Simulation summary

compound	symmetry	system	theory	electronic density of states near the Fermi level (within about 0.2 eV) [states/eV per atom]
AuGa	Pnma	(0 0 1) surface plane, 12.7-Å-thick slab	PBEsol	0.342